Simulation summary

Task: estimate the RPBE on rescaled r2SCAN geometries result for (111) cleavage through a layer of substitutional Ta on Ir sites in Ir (Fm-3m) (3.91 Ta per nm² or 1 per 4 primitive cells of the plane, neutral cell, cut between atomic planes 2.22 Å apart) (remark: not checked against measurements).
Answer: relaxed W_sep (total for the two surfaces) 4.39 J/m²

Q: What does DD-r2SCAN give for C on O's site in monoclinic ZrO2 (P21/c) (on the O site with 3 Zr neighbours at a mean 2.09 Å, net spin 0 μB at charge +4 and 1 μB at charge +3) (remark: it has rearranged away from the named sites; such barriers missed their lab check, and real ones can be far lower)?
A: The classical activation energy for electron capture at charge +4, from the CC diagram is 0.98 eV and the Marcus electron-capture barrier, q = +4 is 0.64 eV.

Task: estimate the HSE06 result for a complex of a substitutional carbon impurity at the oxygen site and a substitutional gallium impurity at the aluminum site in α-Al2O3 (R-3c) (charge 0, spin 1, about C1 symmetry, nucleus: Ga with 1 C at 1.90 Å and 5 O at 1.90 to 2.11 Å, part of the defect, 1.9 Å from the atom with the most spin).
Answer: ⁶⁹Ga quadrupole coupling constant -45.4 MHz, η 0.31, N↑ − N↓ in the atom's Voronoi cell 0.025 electrons, integrated s spin density inside the atomic PAW sphere -0.004 electrons, p-orbital spin population in the atom's PAW sphere 0.004 electrons and integrated d spin density inside the atomic PAW sphere 0.020 electrons

Q: What does ωB97X-D3(BJ) give for gaseous NbCl4(OtBu) (name: (tert-butoxo)tetrachloroniobium)?
A: The zero-point energy EZP is 3.596 eV.

Task: estimate the r2SCAN on r2SCAN+rVV10 geometries result for a surface F atom (bonded to Al; 0.1 Å below the adsorbate-free surface's top heavy atom; one of 2 alike) beside intact adsorbed CO on AlN(0001) surface with three F atoms per four surface Al atoms (coverage 1.00 per nm²) (remark: the slab has an unscreened polarization field; a bond of the surface opens).
Answer: ground-state Bader charge of F -0.85 e, atoms-in-molecules (AIM) charge on F with the core vacancy present and its charge counted -0.01 e and difference between the highest and lowest initial-state F 1s shifts of like atoms 0.18 eV

Task: estimate the r2SCAN+rVV10//rev-vdW-DF2 result for the reaction Ti(N(CH3)2)2Cl2* → Ti(N(CH3)2)Cl2* + N(CH3)2* on Si/Ti-terminated C54-TiSi2(131) (axes a < b < c) (remark: this method puts whole depositions too far uphill).
Answer: reaction energy relative to isolated adsorbed species, without coadsorbate interactions -0.79 eV

Q: What does DD-r2SCAN give for a complex of a substitutional carbon impurity at the oxygen site and a hydrogen interstitial in monoclinic Ga2O3 (on the O site with 3 Ga neighbours at a mean 1.91 Å, net spin 0 μB at charge +1 and 1 μB at charge 0, in a metastable form at charge +1) (remark: a lower electronic state was found; one charge is never the lowest (negative U); such values missed their lab check)?
A: The Franck–Condon energy EFC in final charge state +1, from the ground-state geometry of initial charge state 0 is 2.59 eV.

Task: estimate the HSE06 result for a complex of a substitutional lithium impurity at the gallium site and a substitutional magnesium impurity at the gallium site in GaN (net spin 1 μB at charge 0 and 2 μB at charge -1, in a metastable form at charge 0) (remark: may be a broken-symmetry spin state; the carrier's state changes on the way, so the curve is extrapolated; the carrier changes its orbital on the way; from an extrapolated curve; such barriers missed their lab check, and real ones can be far lower).
Answer: classical activation energy for electron capture at charge 0, from the CC diagram 1.86 eV and Marcus electron-capture barrier, q = 0 2.14 eV

Task: estimate the HSE06 result for a complex of a substitutional carbon impurity at the oxygen site and a substitutional strontium impurity at the hafnium site in HfO2 (Pca21) (in its lowest form at each charge) (remark: not checked against measurements).
Answer: algebraically smallest eigenvalue of Pij, the elastic dipole tensor, in the 0 charge state (positive if the crystal expands) 13.2 eV, P2 (q = 0), elastic dipole tensor eigenvalue with P1 ≤ P2 ≤ P3 (positive for expansion) 18.0 eV and largest eigenvalue of the defect force-dipole tensor at charge 0 (positive when the defect expands the lattice) 27.4 eV

Q: What does HSE06 on r2SCAN geometries give for an O atom (bonded to 2 In and 1 Ga; 2.79 Å from the defect) at interstitial H (charge -1; as a hydroxyl; nearest metals Ga at 2.3 Å, Ga at 2.4 Å, In at 2.6 Å, In at 2.8 Å and Ga at 3.0 Å) in amorphous oxide of In and Ga in the atomic ratio 2:1 (remark: such values missed their lab check; a learned potential made the glass; it may ionize in a larger cell; metals trap two of the electrons, and in HSE06 such forms are almost never as stable as charge +1; includes a lasting rearrangement of the glass)?
A: The oxygen-17 quadrupolar coupling C_Q is 5.69 MHz.

Q: What does DD-RSH-CAM give for a substitutional rhenium impurity at the zinc site in SnZn2O4 (P4122) (on the 4a site with 6 O neighbours at a mean 2.13 Å)?
A: The nearest-neighbour Re–O distance, charge state +5 is 1.75 Å, the off-center displacement of Re (charge state +5) is 0.11 Å, the nearest-neighbour Re–O distance, charge state +4 is 1.82 Å, the off-center displacement of Re (charge state +4) is 0.02 Å, the nearest-neighbour Re–O distance, charge state +3 is 1.88 Å and the off-center displacement of Re (charge state +3) is 0.05 Å.

Q: What does optB88-vdW//rev-vdW-DF2 give for adsorbed NH3 on chd-precovered (1.2 nm⁻²) Ru(10-15) (1.69 nm² cell, chd: 1,3-cyclohexadiene) (remark: the same calculation in rev-vdW-DF2 missed its lab check on clean surfaces)?
A: The energy of adsorption (negative = exothermic) is -1.09 eV.

Task: estimate the r2SCAN+rVV10 result for O2/hydroxylated MgO(111) with 13.1 bridging OH nm⁻² (coverage 1.09 per nm², intact) (remark: the gap nearly closes, so it's sensitive to the cell and method).
Answer: minimum non-bonding separation of adsorbate O from surface H 2.37 Å and largest change in oxygen-oxygen bond length on adsorption 0.005 Å

Task: estimate the DD-r2SCAN result for a complex of a substitutional aluminum impurity at the yttrium site and the oxygen vacancy in cubic Y2O3 (in its lowest form at each charge) (remark: the supercell may bias an open shell's anisotropy; not checked against measurements).
Answer: lowest principal value of the defect elastic dipole, q = +1, Fermi energy at the valence-band maximum (expansion positive) -16.7 eV, elastic dipole tensor, middle principal component, q = +1, EF at VBM, positive if the defect expands the lattice -14.6 eV and highest elastic dipole principal value for the defect with charge +1, Fermi level at the top of the valence band (expansion positive) -11.1 eV

Task: estimate the r2SCAN+rVV10 result for a short-circuited Mo(110)/Hf0.5Zr0.5O2(001)/Mo(110) capacitor with a polar Pca2_1 film (8 cation planes thick, ordered alloy, bcc Mo strained to fit the film, abrupt single-domain model, polarization counted from cubic fluorite, polarized from bottom to top, with one added H atom between cation planes 3 and 4 from the bottom, one per 79 Å², neutral cell, planes counted from the interface that the polarization points away from) (remark: not checked against measurements).
Answer: ΔE_band relative to EF at cation plane no. 1 (defective − defect-free) -0.11 eV, ΔE_band relative to EF at cation plane no. 2 (defective − defect-free) -0.25 eV, ΔE_band relative to EF at cation plane no. 3 (defective − defect-free) -0.33 eV, ΔE_band relative to EF at cation plane no. 4 (defective − defect-free) -0.32 eV, ΔE_band relative to EF at cation plane no. 5 (defective − defect-free) -0.24 eV and ΔE_band relative to EF at cation plane no. 6 (defective − defect-free) -0.15 eV

Q: What does CCSD(T)//ωB97X-D3(BJ) give for the gas-phase ion-pair formation e⁻ + SnMe3(GeH3) → SnMe2(GeH3)⁺ + CH3⁻ + e⁻ (remark: not checked against measurements)?
A: The thermodynamic threshold (T = 0 K) is 9.34 eV.

Task: estimate the r2SCAN + a Boltzmann size-effect model result for PtCoO2 delafossite ((10-11) top surface, current in that plane and perpendicular to [-12-10], single crystal with fully diffuse surfaces) (remark: not checked against measurements; its bulk resistivity comes from a calculation that missed its lab check).
Answer: film resistivity ρ at t = 5 nm, T = 295 K 33800 μΩ cm, film resistivity ρ at t = 10 nm, T = 295 K 22100 μΩ cm and film resistivity ρ at t = 20 nm, T = 295 K 15300 μΩ cm

Q: What does RPBE on rescaled r2SCAN geometries give for a free-standing 0.81 nm diameter [100] nanowire of Al3Hf (I4/mmm) (D022 structure, 12 atoms per repeat, as Al9Hf3) (remark: not checked against measurements)?
A: The formation energy per atom relative to the parent bulk crystal at 0 K is 0.974 eV per atom and the excess energy per unit nominal surface area at 0 K is 1.82 J/m².

Q: What does LAK on r2SCAN geometries give for an H atom (neighbours In at 1.82 Å (which has 4 O), In at 1.93 Å (5 O); nearest O at 2.64 and 2.68 Å) at an O vacancy with one H 3.9 Å away (charge +1; as H on metal; the missing O was bonded to 1 In and 3 Zn; the metals nearest to the vacant site are Zn at 2.0 Å, Zn at 2.1 Å, Zn at 2.4 Å, In at 2.5 Å and In at 3.0 Å) in amorphous In-Ga-Zn-O (In:Ga:Zn = 3:1:1) (remark: such values missed their lab check, which had only other elements; a learned potential made the glass)?
A: The C_Q (e²qQ/h) of ²H is 0.065 MHz and the quadrupole asymmetry parameter η is 0.24.

Task: estimate the PBEsol (partly with r2SCAN force constants) + T-matrix and Boltzmann transport result for a vacancy on Sb's site in AlSb (F-43m) (charge +1, no free-carrier scattering, 1e20 defects/cm³) (remark: the same calculation in r2SCAN missed its lab check on dopants that give free carriers; the defect's scattering is probably a little low; a lower structure may have been missed; this charge state may not be the stable one; rough, as an atom is too loosely held to be harmonic).
Answer: kL (T = 300 K, boundary scattering length 20 nm) 2.69 W/mK, kL (T = 300 K, boundary scattering length 100 nm) 4.09 W/mK and kL (T = 300 K, boundary scattering length 1000 nm) 6.11 W/mK

Task: estimate the r2SCAN+rVV10 on rescaled r2SCAN geometries result for F trapped at a vacancy of Zr in ZrSi2 (Cmcm) (remark: not checked against measurements).
Answer: log10 of the vacancy concentration per host atom required to trap 50% of the F at 100 °C -18.5, log10 of the vacancy concentration per host atom required to trap 50% of the F at 400 °C -10.6 and log10 of the vacancy concentration per host atom required to trap 50% of the F at 800 °C -6.9

Task: estimate the RPBE on r2SCAN geometries result for antimony diffusion by exchange with a vacancy in Os (P63/mmc) (on Os's site, paired with a vacancy of Os) (remark: the same calculation in r2SCAN missed its lab check on differences between solutes).
Answer: diffusion activation energy at the equilibrium vacancy concentration 5.38 eV and activation energy for diffusion with a frozen-in vacancy concentration 2.30 eV

Task: estimate the transition-state theory with Eckart tunneling on PW6B95-D3(BJ)//ωB97X-D3(BJ) result for the gas-phase protolysis Cu(P(CH3)3)Cp + HCOOH → Cu(P(CH3)3)(HCOO) + CpH (remark: the same calculation in ωB97M-V missed its lab check on rates).
Answer: decadic logarithm of the reaction rate constant in cm³ per molecule per second at 100 °C in the high-pressure limit -17.1, decadic logarithm of the reaction rate constant in cm³ per molecule per second at 200 °C in the high-pressure limit -16.4, decadic logarithm of the reaction rate constant in cm³ per molecule per second at 300 °C in the high-pressure limit -16.0 and decadic logarithm of the reaction rate constant in cm³ per molecule per second at 400 °C in the high-pressure limit -15.7

Task: estimate the harmonic transition-state theory on r2SCAN+rVV10//rev-vdW-DF2 result for the reaction Ni(acac)2* → Ni(acac)* + acac* on Ni/Si-terminated NiSi(111) precovered with 5.2 Cl per nm² (1.54 nm² cell, acac: acetylacetonate) (remark: the same calculation in rev-vdW-DF2 missed its lab check on clean surfaces' barriers; the layer rearranges into a higher form than its reference, and a lower one may exist; the search may have missed a lower arrangement of the layer; a lower path may have been missed; the saddle is mainly another motion than the bond's breaking; may be too fast, as any rise to the separated fragments isn't counted; DFT didn't follow the whole path).
Answer: log10(kf/s⁻¹) at 200 °C 9.2, log10(kf/s⁻¹) at 300 °C 9.9 and log10(kf/s⁻¹) at 400 °C 10.5